First-principles data

AlBN2(11-20) surface (No. 156), 8.6 Å film by DFT-r2SCAN -> EA 2.20 eV
AsGa, slab model of the (10-10) surface, about 10 Å thick, with N for the outermost As by DFT-PBEsol -> EA 4.73 eV
In6SSe3Te2 (No. 8), isolated sheet, 2 layers by PBE+D3(BJ) -> EA 4.43 eV
CGeSiSn(11-20) surface (No. 156), 7.4 Å film by DFT-r2SCAN -> EA 4.26 eV